Simulation summary

Calculations on Janus monolayer TaOFCl of NbOI2 type with F on top and Cl on the bottom (optimized from a polar starting geometry) with PBEsol (remark: the same calculation in r2SCAN+rVV10 missed its lab check; it has no polar well) yield a polar displacement of the metals along the metal-oxygen chain axis of 0.000 Å. With r²SCAN+rVV10, we obtain for the NbOI2 monolayer (NbOI2 structure type) (uniaxially strained by -2% along the halide-bridged axis, chain direction fixed, relaxation started from a polar structure) (remark: this method missed its lab check) a polar displacement of the metals along the metal-oxygen chain axis of 0.108 Å. Calculations on single-layer NbOCl2 with the NbOI2-type structure (relaxed from an initially polar configuration at a biaxial strain of -1%) with LDA (remark: the same calculation in r2SCAN+rVV10 missed its lab check; it has no polar well) yield a polar displacement of the metals along the metal-oxygen chain axis of 0.000 Å.